Computed values

Compound, Symmetry, System, measured, Functional, Remark, Result
2H-tungsten(IV) selenide, P63/mmc, "W monovacancy paired with the H interstitial, 2H polytype, at the measured lattice, charge -1, C2v symmetry, local vibrational mode: the 2nd highest of 3", -, DFT (r2SCAN), the ground state's spin is unsure; may depend on the cell's size and k-points, proportion of the vibrational mode's kinetic energy localised on the hydrogen of the defect 0.99; inclination to the c axis of the motion of the hydrogen atom in the defect 90 degrees
"Sc/Ta co-substituted Pca2₁ HfO2 (Sc on 3.12% of cation sites, Ta on 3.12% of cation sites)", -, "fully relaxed (zero stress), one Hf30ScTaO64 SQS realization, single ferroelectric domain, Voigt axes 1 ∥ long lattice vector and 3 ∥ P counted from fluorite", -, DFT (PBEsol), not checked against measurements, piezoelectric stress coefficient e33 -1.32 C m⁻²; piezoelectric stress coefficient e31 -1.60 C m⁻²; piezoelectric stress coefficient e32 -1.42 C m⁻²; piezoelectric stress coefficient e15 -0.24 C m⁻²; piezoelectric stress coefficient e24 0.68 C m⁻²
RuCl2(CO)2(a) → RuCl2(CO)(a) + CO(a) on the ruthenium (0001) surface, -, -, -, harmonic transition-state theory on optB88-vdW//rev-vdW-DF2, the same calculation in rev-vdW-DF2 missed its lab check on barriers, "log10 of the forward rate constant in s⁻¹ at 200 °C 8.2; log10 of the forward rate constant in s⁻¹ at 300 °C 9.1; log10 of the forward rate constant in s⁻¹ at 400 °C 9.8; log10 kb (s⁻¹ per site, unit coverages) at 300 °C 11.4"
aqueous [PbF2(OH)]⁻, -, "trigonal pyramidal, singlet", -, B3LYP-D4/C-PCM with no outer waters, -, min. bond length (Pb-F) 2.240 Å; longest Pb–F bond length 2.249 Å; lead–hydroxide bond length 2.263 Å
the aqueous reaction HCl + SiH(OSiH3)3 → H2 + SiCl(OSiH3)3, -, "undissociated molecules at 1 mol/L in pure water, no explicit solvent", -, DLPNO-CCSD(T)/CBS//B3LYP-D4 plus ωB97M-V/SMD solvation, checked against only a few measurements, G(products) − G(reactants) at 25 °C -75.6 kJ/mol
Si0.5Ge0.5(100) (2×1) reconstruction with one Cl on each atom of the dimers, -, "etch step (*Si)GeCl3 → *SiCl + GeCl2(g) (GeCl2 leaving; once the site has reacted with 2 Cl2), reactant-state bonds at one Ge centre: r(Ge–Cl) = 2.17/2.17/2.17 Å, r(Ge–Si) = 2.52 Å, cell area = 1.22 nm²", -, HSE06-D3(BJ)//r2SCAN+rVV10 with a ωB97M-V cluster correction, not checked against measurements; includes the strain of a crowded layer; one random arrangement of the alloy, "ΔE to the adsorbed final state, prior to desorption -0.76 eV"
vapor-phase conversion of Al(C2H5)3 and Al(CH3)3 into Al(C2H5)2(CH3) and Al(C2H5)(CH3)2 by exchange of ligands, -, -, -, PW6B95-D3(BJ)//ωB97X-D3(BJ), not checked against measurements, H(products) − H(reactants) at 298 K -0.3 kJ/mol
the gas-phase reaction HfCp2Me2 + H2O → HfCp2Me(OH) + CH4, -, -, -, PBE0-D3(BJ), -, "transition-state imaginary wavenumber (magnitude) 962 cm^-1; r‡(O···H), breaking 1.144 Å; r‡(Hf···C), breaking 2.602 Å; d(C-H) of the forming bond in the transition state 1.449 Å; d(Hf-O) of the forming bond in the transition state 2.242 Å"
bare Co(0001) surface, -, "reaction Ru(C6H6)(chd) → C12H13Ru* + H* (by C-H scission; Ru(C6H6)(chd) = (benzene)(1,3-cyclohexadiene)ruthenium), 10 Pa gas pressure, 0.84 nm² cell", -, transition-state theory on rev-vdW-DF2//r2SCAN+rVV10, this method missed its lab check on sticking probabilities; a higher saddle may lie on the way; assumes that the H is carried off; crowded by its periodic images; the adsorbed molecule has a nearly broken bond, "base-10 logarithm of the per-site net rate in s⁻¹ at 150 °C, assuming no competing reactions 0.8; base-10 logarithm of the per-site net rate in s⁻¹ at 250 °C, assuming no competing reactions 3.1; base-10 logarithm of the per-site net rate in s⁻¹ at 350 °C, assuming no competing reactions 4.0; base-10 logarithm of the per-site net rate in s⁻¹ at 450 °C, assuming no competing reactions 4.1"
a regular O atom near the interface of amorphous Al2O3 on amorphous In3GaZn2O8, -, "5.2 Å into the amorphous Al2O3 from interface 1, total charge +1, reaction: O-H → H on another O, sought towards the channel's middle", -, r2SCAN + transition-state theory with a kT/h prefactor, one path at one site in one model; not checked against measurements, "log10 of the ZPE-corrected forward rate constant in s⁻¹ at 125 °C 8.5; log10 of the ZPE-corrected forward rate constant in s⁻¹ at 400 °C 10.5; log10 k_−1 (k_−1 in s⁻¹, reverse step, ZPE-corrected) at 125 °C 6.1; log10 k_−1 (k_−1 in s⁻¹, reverse step, ZPE-corrected) at 400 °C 9.1"
α-Al2O3, R-3c, "La on Al's site, charge +2, spin 1, about C1 symmetry, nucleus: Al with 6 O at 1.84 to 1.98 Å, 1.88 Å from the atom with the most spin", -, r2SCAN on HSE06 geometries, the isotropic part lacks core polarization, ²⁷Al Fermi contact coupling A_iso -5.98 MHz; axial part b of the aluminum-27 hyperfine interaction (A∥ = A_iso + 2b) 0.31 MHz
beta-trisilicon tetranitride, P63/m, "Nb incorporated on the Si sublattice, μ_tot(q = -3) = 0 μB, μ_tot(q = -4) = 1 μB, q = -3 in a metastable atomic configuration", -, HISS, "one charge is never the lowest (negative U); an unsure charge correction; such barriers missed their lab check, and real ones can be far lower", "Eb,n (classical, CC diagram, q = -3 before capture) 0.05 eV; Marcus electron-capture barrier, q = -3 0.05 eV"
diamond cubic Si, Fd-3m, "Se on Si's site, in its lowest form at each charge", "Si (Fd-3m): defect level below the conduction band = 0.3 eV (for Se, donor, neutral substitutional Se (B-center), DLTS)", hybrid DFT (HSE06), -, donor level (0/+) above Ev 0.89 eV; pressure coefficient of the (+1/0) transition level relative to the valence band maximum -7 meV/GPa; pressure coefficient of EC − ε(+1/0) -10 meV/GPa
H_i near the interfaces of HfO2 with a SiO2 interlayer on Si(001), -, "0.2 Å from interface 1 into the Si, upper Si(001)–SiO2 interface, q = +1: bonded to 2 Si, q = -1: bonded to 1 Si", -, hybrid DFT (HSE06), one site in one model, "net spin magnetic moment in charge state +1 0.00 μB; distance from the H atom to its nearest bonded neighbor, Si, in the +1 charge state 1.651 Å; IAO charge of the H atom, charge state +1 -0.16 e"
decomposition of chemisorbed or physisorbed OSiO to surface-bound SiO and O on Co/Si-terminated CoSi(100), -, -, -, harmonic transition-state theory on r2SCAN+rVV10//rev-vdW-DF2, the same calculation in rev-vdW-DF2 missed its lab check on barriers; the slab's lower magnetic state isn't used, "log10 of the forward rate constant in s⁻¹ at 200 °C 2.9; log10 of the forward rate constant in s⁻¹ at 300 °C 4.7; log10 of the forward rate constant in s⁻¹ at 400 °C 5.9; log10 kb (s⁻¹ per site, unit coverages) at 300 °C 10.0"
amorphous oxide of Ga and Zn in the atomic ratio 2:1, -, "O atom (bonded to 1 Ga and 3 Zn; 3.97 Å from the defect) at interstitial H (charge -1; as a hydroxyl; nearest metals Zn at 2.4 Å, Zn at 2.5 Å, Zn at 2.6 Å, Zn at 2.8 Å and Ga at 2.8 Å)", -, HSE06 on r2SCAN geometries, "such values missed their lab check; a learned potential made the glass; metals trap two of the electrons, and in HSE06 such forms are almost never as stable as charge +1; includes a lasting rearrangement of the glass", ¹⁷O QCC (C_Q) 1.81 MHz
Ca-doped SrTiO3 perovskite (5 Ca replacing Sr per 8 f.u.), -, "one quasi-random cell, stress-free, space group Pm, pseudocubic axes a ≤ b ≤ c, single domain at 0 K and fixed strain", -, r2SCAN+rVV10 with PBEsol's Born charges and ε∞, "this method missed its lab check; the perovskite cell's tilts and polarity may come from its cation order; the cell is polar, so this may be a frozen ferroelectric's response; omits the quantum motion that keeps real SrTiO3 non-polar", ΔD/(ε0 ΔE) along a between E = ±1 MV/cm 188; polarization change ΔP along a under an applied field of 1 MV/cm 16.53 μC/cm2; ESD at 1 MV/cm along a 6.46 J/cm³
"a-SiN:H ([H] = 20 at.%, cell composition Si44N62H26)", -, "reaction Si-N + H2S → Si-SH + H-N of one molecule with one Si-N bond, for one representative 1.75 Å Si–N bond, attacked Si coordinated by 4 N, leaving N by 3 Si, at 112° and 124° to the breaking bond", -, transition-state theory on r2SCAN+rVV10, not checked against measurements; the glass is a bond-switching model; other bonds change too; the attacked bond doesn't fully break; no tunnelling or back reaction, "common logarithm of the preexponential factor A in s⁻¹ (T = 900 °C, zero-point contribution included) 13.0"
gaseous AlI3, -, 10 Pa in 100 Pa N2, -, unimolecular rate theory on ωB97M(2)//PBE0-D3(BJ), the same calculation in ωB97M-V missed its lab check on main-group rates; faster routes may be missing, log10 of the upper limit to the total single-step unimolecular decomposition rate in s⁻¹ at 100 °C -31.8; log10 of the upper limit to the total single-step unimolecular decomposition rate in s⁻¹ at 200 °C -22.0; log10 of the upper limit to the total single-step unimolecular decomposition rate in s⁻¹ at 300 °C -16.1; log10 of the upper limit to the total single-step unimolecular decomposition rate in s⁻¹ at 400 °C -12.0
AlN(10-10) with 1 ML NH2 atop surface Al and 1 ML H atop surface N (one per site), -, "band of the scissor of NH2 bonded to Al and Hf (one mode per cell) at the reacting site after the step N-H* + Hf(NEtMe)4 → N-Hf(NEtMe)3* + HNEtMe, lateral cell size 0.9 nm²", -, DFT (PBEsol), the product may have lower forms, harmonic frequency 1512 cm^-1
electron ionization of gaseous ZrCl(NH2)2 with neutral loss of ZrCl(NH2) to leave NH2⁺ and 2 free electrons, -, -, -, B2GP-PLYP-D3(BJ)//ωB97X-D3(BJ), not checked against measurements; a ground state's spin is unsure, 0 K thermochemical threshold energy 15.67 eV
"Na–K pair (neutral atoms, isolated)", -, "ΔE = E_pair − ΣE_atom, lowest electronic state identified", -, scalar-relativistic CCSD(T), not checked against measurements, E_int at R = 0.125 Å 10552.2 eV; E_int at R = 0.15 Å 7733.5 eV; E_int at R = 0.2 Å 4492.1 eV; E_int at R = 0.25 Å 2819.7 eV; E_int at R = 0.3 Å 1895.0 eV; E_int at R = 0.35 Å 1351.6 eV
"amorphous mixed oxide of indium, gallium and zinc in the atomic proportions 3:1:1", -, "Ga atom (neighbours O at 1.83, 1.85, 1.88 and 1.93 Å; nearest metal In at 2.96 Å), pristine, quenched model 1", -, LAK ΔSCF on r2SCAN geometries, not checked against measurements; a learned potential made the glass, "Ga 2p chemical shift in binding energy, referenced to the average of all Ga sites in the defect-free film -0.10 eV"
tetragonal (P42/nmc) ZrO2 with Mn on 6.25% of the cation sites and compensating vacancies on 3.12% of the O sites, -, "stress-free, one quasi-random Zr30Mn2O62 cell", -, r2SCAN+rVV10, not checked against measurements, "pseudocubic lattice parameter, shortest axis 5.084 Å; middle pseudocubic lattice parameter 5.086 Å; longest pseudocubic lattice parameter 5.170 Å"
hydroxylated α-cristobalite SiO2(101) with 4.9 single silanols per nm², -, "reaction Hf-O-H* + InMe3 → Hf-O-InMe2* + CH4 (next cycle's ligand exchange; following O-H* + HfCl4 → O-HfCl3* + HCl and then O-HfCl3* + H2O → O-HfCl2(OH)* + HCl and then O-HfCl2(OH)* + H2O → O-HfCl(OH)2* + HCl and then O-HfCl(OH)2* + H2O → O-Hf(OH)3* + HCl; the grafted Hf is bonded to one O and one OH of the surface), 1.63 nm² slab cell", -, transition-state theory on rev-vdW-DF2//r2SCAN+rVV10, r2SCAN+rVV10 missed its lab check on barriers, log10 of the reaction rate per free site in s⁻¹ from the gas at 1 Torr and 100 °C 1.4; log10 of the reaction rate per free site in s⁻¹ from the gas at 1 Torr and 200 °C 0.9; log10 of the reaction rate per free site in s⁻¹ from the gas at 1 Torr and 300 °C 0.7; log10 of the reaction rate per free site in s⁻¹ from the gas at 1 Torr and 400 °C 0.5; log10 of the rate constant in s⁻¹ from the adsorbed state at 100 °C 5.8; log10 of the rate constant in s⁻¹ from the adsorbed state at 200 °C 7.2
the reaction RuCl2(CO)3* + SiH3* → RuCl(CO)3* + SiH3Cl* on Ru/Si-terminated CsCl-type RuSi(110), -, -, -, RPBE//rev-vdW-DF2, "a lower path, on which other bonds change too, may exist; a much lower path may exist", barrier height from the separately adsorbed reactants 1.50 eV
gaseous Ir(MeCp)(C2H4)2, -, name: bis(ethylene)(methylcyclopentadienyl)iridium, -, ωB97M-V//ωB97X-D3(BJ), -, E(cation//cation) − E(cation//neutral) -0.63 eV
gas-phase ion-pair formation e⁻ + BEt3 → BEt2⁺ + C2H5⁻ + e⁻, -, -, -, PBE0-D3(BJ)//ωB97X-D3(BJ), not checked against measurements, 0 K thermochemical threshold energy 10.40 eV
gas-phase reaction CoBr2 + SiH4 → CoHBr + SiH3Br, -, -, -, transition-state theory on ωB97M(2)//PBE0-D3(BJ), not checked against measurements; the saddle lies below the separated products; oxidative addition wasn't searched, "log10(k′/s⁻¹), with k′ the pseudo-first-order rate constant at 100 Pa co-reactant and 200 °C -5.3; log10(k′/s⁻¹), with k′ the pseudo-first-order rate constant at 100 Pa co-reactant and 300 °C -3.7; log10(k′/s⁻¹), with k′ the pseudo-first-order rate constant at 100 Pa co-reactant and 400 °C -2.5"
tetragonal (P42/nmc) ZrO2 co-doped with 3.12 at.% Lu and 3.12 at.% Ta (cation basis), -, "σ = 0, single SQS configuration, Zr30LuTaO64", -, r2SCAN+rVV10, -, ECN(Lu) 7.5; average bond distance of Lu to its bonded neighbors 2.266 Å; ECN(Zr) 6.7; average bond distance of Zr to its bonded neighbors 2.155 Å; ECN(Ta) 4.4; average bond distance of Ta to its bonded neighbors 1.940 Å
Si3Ge in the P-4m2 structure with 2.08% substitution of Si by C (7.5×10²⁰ cm⁻³), -, "ordered alloy, periodic array of neutral dopants, site beside 4 Si, at the undoped r2SCAN lattice, site symmetry -42m, no spin-orbit coupling", -, LAK on r2SCAN geometries, "not checked against measurements; another form is close in energy, and other methods may prefer it", "CB velocity ratio (doped/undoped, corrected for zone folding, at the EF expected for 1 e⁻ per dopant) 0.95; Bloch character of the unfolded conduction band at the filling level for one electron per dopant atom 91 %; C character of the conduction band at the Fermi level corresponding to one electron per dopant 2.1 %; CB weight on replaced host atom (undoped, at EF for n = N_dopant) 1.6 %"
Cl substituting for Mo at the coincidence interface of tetragonal MoSi2(110) with Ti(0001), -, "substituting on the most open Mo site, one solute atom per 0.71 nm², matched at 4:9 surface cells, rotated by 0.1°, Ti strained by 2.8% and 2.5%", -, DFT (r2SCAN), "not checked against measurements; an idealized interface, with no sites tried inside the Ti", energy of the segregated solute minus that of the solute on a substitutional site in bulk MoSi2 -4.59 eV